Calculated properties

| Formula | Space group | Case | experiment | Theory | Remark | Result |
|---|---|---|---|---|---|---|
| AgInSeTe | I2₁2₁2₁ | (001) in-plane biaxial strain of -2.4%, no out-of-plane cell relaxation | - | PBE | - | energy relative to the unstrained cell 10.39 meV/atom; mean in-plane stress, positive in tension -2.285 GPa |
| InGa₃Al₂P₂As₄ | P1 | - | - | PBEsol | - | volume 22.7 Å³ per atom |
| ordered AlP₀.₇₅As₀.₂₅ | R3m | - | - | GFN1-xTB (tight binding) | - | elastic constant C44 30.86 GPa; Poisson's ratio (Hill average) 0.281; Vickers hardness (empirical estimate) 5.354 GPa; longitudinal speed of sound in a polycrystal 6.603 km/s; transverse speed of sound in a polycrystal 3.646 km/s; elastic Debye temperature 435.3 K |
| Ga₄PAs₂Sb | Pmm2 | - | - | PET-OMat-S (machine-learned potential) | - | elastic Debye temperature 310.8 K |
| HfSiO₄ | P6̄m2 | - | HfSiO4 (amorphous): band gap 6.0 eV | HSE06 | - | theoretical band gap 6.32 eV |
| ordered AlP₀.₈As₀.₂ | Imm2 | - | - | GFN1-xTB (tight binding) | - | volume 21.5 Å³ per atom |
| Fe₃Co₄Pt | I4/mmm | - | - | PBE | - | magnetic moment 1.91 μB per atom |
| ordered Sn₀.₅Si₀.₅O₂ | Cmmm | (001) in-plane biaxial strain of +3%, no out-of-plane cell relaxation | - | PBE+D3 | without LO-TO splitting | highest zone-center phonon 730 cm⁻¹ |
| Sr₂ZrRuO₆ | Amm2 | pressurized to 2 GPa | - | PBE | - | density of states within about 0.2 eV of the Fermi level 0.340 states/eV per atom; spin polarisation near the Fermi level -7.26 %; largest spin moment on one atom 1.113 μB |
| Ta₃ReS₈ | P6̄m2 | pressurized to 1.5 GPa | - | PBE | - | density of states within about 0.4 eV of the Fermi level 0.599 states/eV per atom; largest spin moment on one atom 0.000 μB |
| BaSnF₆ | R3̄ | -0.75% equibiaxial strain in (0001) | - | mBJ | - | theoretical smallest direct gap 7.800 eV |
| Sr₂HfPbO₆ | Amm2 | - | - | LDA | - | density 7.728 g/cm³; mean distance to the nearest neighbour 2.149 Å; lattice constant a 8.247 Å; lattice constant b 5.844 Å; lattice constant c 5.858 Å; mean distance from the Pb site to its 4 nearest neighbours 2.086 Å |